Simulation summary

Sc2La2Si2O (I4/mmm); DFT (PBEsol); total magnetic moment per atom 0.17 μB/atom
Cu2ZnSiTe4 (I-4); r2SCAN meta-GGA; total magnetic moment per atom 0.00 μB/atom
calcium ferrite-type Rh2NaO4; r2SCAN meta-GGA (remark: the magnetic order is undecided); total magnetic moment per atom 0.14 μB/atom
SnZnAg2Te4 (I-42m); r2SCAN meta-GGA; total magnetic moment per atom 0.00 μB/atom
Be2Si2AsP3 (C2); r2SCAN+rVV10; total magnetic moment per atom 0.00 μB/atom
AuAg3Te2 (I4132); r2SCAN meta-GGA; total magnetic moment per atom 0.00 μB/atom
ZnCdTe2 (I-42d); r2SCAN meta-GGA; total magnetic moment per atom 0.00 μB/atom
Ba2Mg3H10 (C2/m); r2SCAN+rVV10; total magnetic moment per atom 0.00 μB/atom
La4As3S (Cmmm); r2SCAN meta-GGA; total magnetic moment per atom 0.00 μB/atom
Hg2GeSiP4 (I-4); r2SCAN+rVV10; total magnetic moment per atom 0.00 μB/atom
Sr3TaSb3O (Pnma); r2SCAN+rVV10; total magnetic moment per atom 0.00 μB/atom
Zr4CN3 (R-3m); r2SCAN meta-GGA; total magnetic moment per atom 0.00 μB/atom
Mg2BaS3 (Immm); HSE06 hybrid DFT; total magnetic moment per atom 0.00 μB/atom
NiSbO4 (I41md); r2SCAN meta-GGA; total magnetic moment per atom 0.17 μB/atom
AlLu3 (P63/mmc); r2SCAN meta-GGA (remark: the magnetic order is undecided); total magnetic moment per atom 0.13 μB/atom
MoPdO4 (P-1); r2SCAN+U; total magnetic moment per atom 0.00 μB/atom
Pb12Ba4Li (Im-3m); r2SCAN meta-GGA; total magnetic moment per atom 0.00 μB/atom
4H-ZnS (P63mc); r2SCAN meta-GGA; total magnetic moment per atom 0.00 μB/atom
RhPdB (Fdd2); r2SCAN meta-GGA; total magnetic moment per atom 0.00 μB/atom
chalcopyrite GaLiTe2; HSE06 hybrid DFT; total magnetic moment per atom 0.00 μB/atom
SnZnMgO4 (Imma); HSE06 hybrid DFT; total magnetic moment per atom 0.00 μB/atom
Ga2CaSb2O7 (R32); r2SCAN meta-GGA; total magnetic moment per atom 0.00 μB/atom
Y4P3 (R-3m); r2SCAN meta-GGA; total magnetic moment per atom 0.00 μB/atom
LiZn2InS4 (I-42m); r2SCAN+rVV10; total magnetic moment per atom 0.00 μB/atom
CuAgSn (P63/mmc); vdW-DF3-opt2; total magnetic moment per atom 0.00 μB/atom
La2IrO6 (P212121); r2SCAN meta-GGA; total magnetic moment per atom 0.00 μB/atom
SnLaGe (Cmcm); r2SCAN+rVV10; total magnetic moment per atom 0.00 μB/atom
MoRbSbO6 (Imma); r2SCAN meta-GGA; total magnetic moment per atom 0.00 μB/atom
CuAg6F12 (R-3); r2SCAN meta-GGA (remark: the magnetic order is undecided); total magnetic moment per atom 0.05 μB/atom
Ni4Sn (Imma); r2SCAN meta-GGA; total magnetic moment per atom 0.28 μB/atom
Al2Ge2O7 (C2/c); HSE06 hybrid DFT; total magnetic moment per atom 0.00 μB/atom
GeMoO4 (I41md); HSE06 hybrid DFT (remark: the magnetic order is undecided); total magnetic moment per atom 0.33 μB/atom